DFT results

| crystal | space group | theory | result |
|---|---|---|---|
| rhombohedral AlAu4Cu2Sn | R-3m, #166 | r2SCAN meta-GGA | Cu 3d PDOS per atom integrated over occupied states 9.8; band center ε_3d − EF of occupied Cu states -2.72 eV; Au 5d PDOS per atom integrated over occupied states 9.7; band center ε_5d − EF of occupied Au states -5.36 eV; Al 3p PDOS per atom integrated over occupied states 2.6; band center ε_3p − EF of occupied Al states -4.60 eV |
| monoclinic AcNpRb2Te4 | P2/m, #10 | r2SCAN+rVV10 | Rb 4p PDOS per atom integrated over occupied states 6.0; VBM-referenced center of mass of the occupied Rb 4p partial DOS -11.38 eV; Ac 6d PDOS per atom integrated over occupied states 1.9; Ac 5f PDOS per atom integrated over occupied states 0.4; VBM-referenced center of mass of the occupied Ac 5f partial DOS -2.63 eV; Np 6d PDOS per atom integrated over occupied states 1.9 |
| orthorhombic Ca5Sn5Zn2 | Immm, #71 | r2SCAN meta-GGA | Zn 3d PDOS per atom integrated over occupied states 10; band center ε_3d − EF of occupied Zn states -7.54 eV; Sn 5s PDOS per atom integrated over occupied states 1.7; band center ε_5s − EF of occupied Sn states -7.23 eV; Sn 5p PDOS per atom integrated over occupied states 3.8; band center ε_5p − EF of occupied Sn states -2.03 eV |
| cubic NdTl3 | Pm-3m, #221 | r2SCAN meta-GGA | Nd 5d PDOS per atom integrated over occupied states 2.3; band center ε_5d − EF of occupied Nd states -1.97 eV; Tl 6s PDOS per atom integrated over occupied states 1.4; band center ε_6s − EF of occupied Tl states -6.22 eV; Tl 6p PDOS per atom integrated over occupied states 1.7; band center ε_6p − EF of occupied Tl states -2.57 eV |
| Pr6Fe13Ag | I4/mcm | r2SCAN meta-GGA | Pr 5d PDOS per atom integrated over occupied states 2.5; band center ε_5d − EF of occupied Pr states -1.41 eV; Fe 3d PDOS per atom integrated over occupied states 6.7; band center ε_3d − EF of occupied Fe states -2.54 eV; Ag 4d PDOS per atom integrated over occupied states 9.7; band center ε_4d − EF of occupied Ag states -5.01 eV |
| KNa2Ni2O4 | P21/c | r2SCAN+U | K 3p PDOS per atom integrated over occupied states 5.9; VBM-referenced center of mass of the occupied K 3p partial DOS -13.38 eV; Ni 3d PDOS per atom integrated over occupied states 8.3; VBM-referenced center of mass of the occupied Ni 3d partial DOS -2.59 eV; O 2p PDOS per atom integrated over occupied states 5.1; VBM-referenced center of mass of the occupied O 2p partial DOS -3.02 eV |
| tetragonal ordered Mg0.8Zn0.2Cu | P4/mmm, #123 | r2SCAN meta-GGA | Cu 3d PDOS per atom integrated over occupied states 9.9; band center ε_3d − EF of occupied Cu states -3.23 eV; Zn 3d PDOS per atom integrated over occupied states 10; band center ε_3d − EF of occupied Zn states -7.64 eV |
| triclinic C28H24N4O14S6 | P-1, #2 | r2SCAN+rVV10 | C 2p PDOS per atom integrated over occupied states 2.7; VBM-referenced center of mass of the occupied C 2p partial DOS -5.31 eV; H 1s PDOS per atom integrated over occupied states 0.6; VBM-referenced center of mass of the occupied H 1s partial DOS -6.02 eV; O 2p PDOS per atom integrated over occupied states 4.5; VBM-referenced center of mass of the occupied O 2p partial DOS -4.12 eV |
| trigonal ordered W0.75Mo0.25Te0.5Se0.5S | P3m1, #156 | r2SCAN+rVV10 | W 5d PDOS per atom integrated over occupied states 5.0; band center ε_5d − EF of occupied W states -3.55 eV; Mo 4d PDOS per atom integrated over occupied states 5.1; band center ε_4d − EF of occupied Mo states -4.18 eV; Te 5s PDOS per atom integrated over occupied states 1.8; band center ε_5s − EF of occupied Te states -11.59 eV |
| tetragonal AuCuPt | I4mm, #107 | r2SCAN meta-GGA | Pt 5d PDOS per atom integrated over occupied states 9.2; band center ε_5d − EF of occupied Pt states -2.80 eV; Cu 3d PDOS per atom integrated over occupied states 9.8; band center ε_3d − EF of occupied Cu states -2.42 eV; Au 5d PDOS per atom integrated over occupied states 9.7; band center ε_5d − EF of occupied Au states -4.51 eV |
| tetragonal BCoRh2Y | P4/mmm, #123 | r2SCAN meta-GGA | Y 4d PDOS per atom integrated over occupied states 2.0; band center ε_4d − EF of occupied Y states -2.90 eV; Co 3d PDOS per atom integrated over occupied states 7.8; band center ε_3d − EF of occupied Co states -2.06 eV; Rh 4d PDOS per atom integrated over occupied states 8.3; band center ε_4d − EF of occupied Rh states -2.97 eV |
| tetragonal La2Na2O10Ti3 | I4/mmm, #139 | r2SCAN meta-GGA | La 5d PDOS per atom integrated over occupied states 1.1; VBM-referenced center of mass of the occupied La 5d partial DOS -2.66 eV; La 4f PDOS per atom integrated over occupied states 0.2; VBM-referenced center of mass of the occupied La 4f partial DOS -1.61 eV; Ti 3d PDOS per atom integrated over occupied states 2.0; VBM-referenced center of mass of the occupied Ti 3d partial DOS -2.93 eV |
| C17H13N | C2/c | r2SCAN+rVV10 | C 2p PDOS per atom integrated over occupied states 2.9; VBM-referenced center of mass of the occupied C 2p partial DOS -4.51 eV; H 1s PDOS per atom integrated over occupied states 0.7; VBM-referenced center of mass of the occupied H 1s partial DOS -5.59 eV; N 2p PDOS per atom integrated over occupied states 3.6; VBM-referenced center of mass of the occupied N 2p partial DOS -3.21 eV |
| rhombohedral Ac3K4LaTe8 | R-3m, #166 | r2SCAN+rVV10 | Ac 5f PDOS per atom integrated over occupied states 0.4; VBM-referenced center of mass of the occupied Ac 5f partial DOS -1.73 eV; Te 5s PDOS per atom integrated over occupied states 1.7; VBM-referenced center of mass of the occupied Te 5s partial DOS -9.47 eV; Te 5p PDOS per atom integrated over occupied states 4.8; VBM-referenced center of mass of the occupied Te 5p partial DOS -1.08 eV |
| trigonal Br6CaInPu | P-31c, #163 | r2SCAN+U | In 5s PDOS per atom integrated over occupied states 2.0; VBM-referenced center of mass of the occupied In 5s partial DOS -2.21 eV; In 5p PDOS per atom integrated over occupied states 0.7; Pu 6d PDOS per atom integrated over occupied states 1.9; Pu 5f PDOS per atom integrated over occupied states 5.2; VBM-referenced center of mass of the occupied Pu 5f partial DOS -0.79 eV |
| monoclinic Ge2SbSc6Se3 | C2/m, #12 | r2SCAN meta-GGA | Sc 3d PDOS per atom integrated over occupied states 1.8; band center ε_3d − EF of occupied Sc states -2.72 eV; Ge 4s PDOS per atom integrated over occupied states 1.5; band center ε_4s − EF of occupied Ge states -8.50 eV; Ge 4p PDOS per atom integrated over occupied states 3.4; band center ε_4p − EF of occupied Ge states -2.02 eV |
| Tl2HgF4 | Cmmm | r2SCAN meta-GGA | F 2p PDOS per atom integrated over occupied states 5.6; VBM-referenced center of mass of the occupied F 2p partial DOS -3.07 eV |
| orthorhombic Ge6La2Mg3 | Cmcm, #63 | r2SCAN meta-GGA | Ge 4p PDOS per atom integrated over occupied states 3.1; VBM-referenced center of mass of the occupied Ge 4p partial DOS -2.50 eV |
| tetragonal B2Ru5WZr2 | P4/mbm, #127 | r2SCAN meta-GGA | Zr 4d PDOS per atom integrated over occupied states 2.9; band center ε_4d − EF of occupied Zr states -3.01 eV; W 5d PDOS per atom integrated over occupied states 4.6; band center ε_5d − EF of occupied W states -3.69 eV; Ru 4d PDOS per atom integrated over occupied states 7.2; band center ε_4d − EF of occupied Ru states -3.20 eV |
| monoclinic AsGe2LiO6 | C2/c, #15 | r2SCAN meta-GGA | As 4p PDOS per atom integrated over occupied states 1.6; VBM-referenced center of mass of the occupied As 4p partial DOS -4.41 eV; O 2p PDOS per atom integrated over occupied states 5.0; VBM-referenced center of mass of the occupied O 2p partial DOS -3.52 eV |
| triclinic As3H2NaO9 | P-1, #2 | r2SCAN meta-GGA | O 2p PDOS per atom integrated over occupied states 4.9; VBM-referenced center of mass of the occupied O 2p partial DOS -2.41 eV |
| monoclinic Na3Ni2O6Sc | C2/m, #12 | r2SCAN+U | Ni 3d PDOS per atom integrated over occupied states 8.1; VBM-referenced center of mass of the occupied Ni 3d partial DOS -3.26 eV; Sc 3d PDOS per atom integrated over occupied states 1.2; VBM-referenced center of mass of the occupied Sc 3d partial DOS -2.92 eV; O 2p PDOS per atom integrated over occupied states 5.1; VBM-referenced center of mass of the occupied O 2p partial DOS -2.45 eV |
| Zr5Ga2Bi2 | Cmce | r2SCAN meta-GGA | Bi 6s PDOS per atom integrated over occupied states 1.6; band center ε_6s − EF of occupied Bi states -11.45 eV; Bi 6p PDOS per atom integrated over occupied states 3.6; band center ε_6p − EF of occupied Bi states -3.07 eV |
| La3RuAu | Pnma | r2SCAN meta-GGA | Au 5d PDOS per atom integrated over occupied states 9.6; band center ε_5d − EF of occupied Au states -4.90 eV |
| tetragonal MgRh2Sr2 | P4/mbm, #127 | r2SCAN meta-GGA | Rh 4d PDOS per atom integrated over occupied states 8.9; band center ε_4d − EF of occupied Rh states -1.58 eV |
| monoclinic Br3NbTe | P2/c, #13 | r2SCAN+rVV10 | Nb 4d PDOS per atom integrated over occupied states 3.9; Te 5s PDOS per atom integrated over occupied states 1.8; VBM-referenced center of mass of the occupied Te 5s partial DOS -10.98 eV; Te 5p PDOS per atom integrated over occupied states 3.9; VBM-referenced center of mass of the occupied Te 5p partial DOS -2.71 eV; Br 4p PDOS per atom integrated over occupied states 5.3 |
| Ca3Y2Si3O12 | Ia-3d | r2SCAN meta-GGA | Y 4d PDOS per atom integrated over occupied states 1.2; VBM-referenced center of mass of the occupied Y 4d partial DOS -2.75 eV; Si 3p PDOS per atom integrated over occupied states 0.9; VBM-referenced center of mass of the occupied Si 3p partial DOS -3.72 eV; O 2p PDOS per atom integrated over occupied states 5.2; VBM-referenced center of mass of the occupied O 2p partial DOS -2.06 eV |
| tetragonal CrHf4Zn3 | P4/mmm, #123 | r2SCAN meta-GGA | Hf 5d PDOS per atom integrated over occupied states 3.4; band center ε_5d − EF of occupied Hf states -2.00 eV; Cr 3d PDOS per atom integrated over occupied states 5.1; band center ε_3d − EF of occupied Cr states -1.79 eV; Zn 3d PDOS per atom integrated over occupied states 9.9; band center ε_3d − EF of occupied Zn states -7.41 eV |
| C4H18N2O9P2Zn | P-1 | r2SCAN+rVV10 | N 2p PDOS per atom integrated over occupied states 3.6; VBM-referenced center of mass of the occupied N 2p partial DOS -6.75 eV; H 1s PDOS per atom integrated over occupied states 0.6; VBM-referenced center of mass of the occupied H 1s partial DOS -5.69 eV; Zn 3d PDOS per atom integrated over occupied states 9.9; VBM-referenced center of mass of the occupied Zn 3d partial DOS -3.63 eV |
| triclinic AlCu7Zn4 | P-1, #2 | r2SCAN meta-GGA | Cu 3d PDOS per atom integrated over occupied states 9.8; band center ε_3d − EF of occupied Cu states -3.39 eV; Zn 3d PDOS per atom integrated over occupied states 10; band center ε_3d − EF of occupied Zn states -7.82 eV; Al 3p PDOS per atom integrated over occupied states 3.1; band center ε_3p − EF of occupied Al states -4.11 eV |
| AuGe2 | Pnnm | r2SCAN meta-GGA | Au 5d PDOS per atom integrated over occupied states 9.4; band center ε_5d − EF of occupied Au states -5.63 eV; Ge 4s PDOS per atom integrated over occupied states 1.6; band center ε_4s − EF of occupied Ge states -8.34 eV; Ge 4p PDOS per atom integrated over occupied states 2.6; band center ε_4p − EF of occupied Ge states -3.31 eV |
| monoclinic Ag2HgS2Se2Si | C2, #5 | r2SCAN meta-GGA | Ag 4d PDOS per atom integrated over occupied states 9.8; VBM-referenced center of mass of the occupied Ag 4d partial DOS -3.26 eV; Hg 5d PDOS per atom integrated over occupied states 10; VBM-referenced center of mass of the occupied Hg 5d partial DOS -6.84 eV; Si 3p PDOS per atom integrated over occupied states 2.2; Se 4p PDOS per atom integrated over occupied states 4.7 |